Calculations on Ni2Zn2Ga (P-3m1) with DFT-r2SCAN yield a volume of 13.5 Å³/atom. With r²SCAN+rVV10, we obtain for Be2Ir (Cmcm) a net magnetic moment of 0.00 μB/atom.